Calculated properties

According to DD-r²SCAN, a pair made of a silicon vacancy defect and vanadium on the silicon site in 4H-silicon carbide (ground-state structure at each charge state q) (remark: the spin is unsure; not checked against measurements) has a lowest principal value of the elastic dipole (positive if it expands the crystal) (charge -2, Fermi level at the valence band top) of 4.6 eV, a middle principal value of the elastic dipole (positive if it expands the crystal) (charge -2, Fermi level at the valence band top) of 6.5 eV and a highest principal value of the elastic dipole (positive if it expands the crystal) (charge -2, Fermi level at the valence band top) of 10.2 eV.
According to r²SCAN, Si on P's site in zinc-blende GaP (F-43m) (in its lowest form at each charge) (remark: not checked against measurements) has a lowest principal value of the elastic dipole (positive if it expands the crystal) (charge 0) of -2.0 eV, a middle principal value of the elastic dipole (positive if it expands the crystal) (charge 0) of 4.3 eV and a highest principal value of the elastic dipole (positive if it expands the crystal) (charge 0) of 4.3 eV.
At the DD-r²SCAN level, the yttrium–hafnium complex (Y_{La}–Hf_{La}) in A-lanthanum oxide (ground-state structure at each charge state q) (remark: the supercell may bias an open shell's anisotropy; not checked against measurements) shows a lowest principal value of the elastic dipole (positive if it expands the crystal) (charge 0) of -13.3 eV, a middle principal value of the elastic dipole (positive if it expands the crystal) (charge 0) of -8.4 eV and a highest principal value of the elastic dipole (positive if it expands the crystal) (charge 0) of -0.8 eV.
At the r²SCAN level, the vacancy–scandium complex (Vac_{In}–Sc_{In}) in indium phosphide (InP) (in the lowest-energy configuration along its migration path) (remark: a rival form or path lies close; this method missed its lab check) shows a lowest principal value of the elastic dipole (positive if it expands the crystal) (charge -3, Fermi level at the valence band top) of -8.6 eV, a middle principal value of the elastic dipole (positive if it expands the crystal) (charge -3, Fermi level at the valence band top) of -7.4 eV and a highest principal value of the elastic dipole (positive if it expands the crystal) (charge -3, Fermi level at the valence band top) of -7.3 eV.
According to r²SCAN, the strontium–lanthanum complex (Sr_{Hf}–La_{Zr}) in ordered Hf₀.₅Zr₀.₅O₂ (#7) (ordered alloy, lowest-energy configuration for each charge state) (remark: the pair may not be bound; not checked against measurements) has a lowest principal value of the elastic dipole (positive if it expands the crystal) (charge -3, Fermi level at the valence band top) of 30.0 eV, a middle principal value of the elastic dipole (positive if it expands the crystal) (charge -3, Fermi level at the valence band top) of 39.8 eV and a highest principal value of the elastic dipole (positive if it expands the crystal) (charge -3, Fermi level at the valence band top) of 53.4 eV.
At the HSE06 level, interstitial Fe in α-Al2O3 (R-3c) (in its lowest form at each charge) (remark: the supercell may bias an open shell's anisotropy; not checked against measurements) shows a lowest principal value of the elastic dipole (positive if it expands the crystal) (charge +3, Fermi level at the valence band top) of 7.1 eV, a middle principal value of the elastic dipole (positive if it expands the crystal) (charge +3, Fermi level at the valence band top) of 7.1 eV and a highest principal value of the elastic dipole (positive if it expands the crystal) (charge +3, Fermi level at the valence band top) of 47.0 eV.
At the HSE06 level, the zinc–carbon complex (Zn_{Ga}–C_{O}) in β-gallium oxide (ground-state structure at each charge state q) (remark: the supercell may bias an open shell's anisotropy; not checked against measurements) shows a lowest principal value of the elastic dipole (positive if it expands the crystal) (charge 0) of 1.5 eV, a middle principal value of the elastic dipole (positive if it expands the crystal) (charge 0) of 7.6 eV and a highest principal value of the elastic dipole (positive if it expands the crystal) (charge 0) of 15.1 eV.
According to HSE06, the antimony interstitial (Sbᵢ) in rutile tin dioxide (#136) (in the lowest-energy configuration along its migration path) (remark: not checked against measurements) has a lowest principal value of the elastic dipole (positive if it expands the crystal) (charge +3, Fermi level at the valence band top) of 26.6 eV, a middle principal value of the elastic dipole (positive if it expands the crystal) (charge +3, Fermi level at the valence band top) of 34.3 eV and a highest principal value of the elastic dipole (positive if it expands the crystal) (charge +3, Fermi level at the valence band top) of 35.5 eV.